DFT results

r2SCAN+rVV10 gives GaN(10-10), bare before modification, with each of 2.0 N per nm² replaced by 3 F (0.99 nm² surface cell) (remark: from a provisional projection) a mean ICOHP per F–Ga bond, added F with 1 Ga neighbours of -7.41 eV and a mean F-Ga bond order (ICOBI) for added F bonded to 1 Ga of 0.71.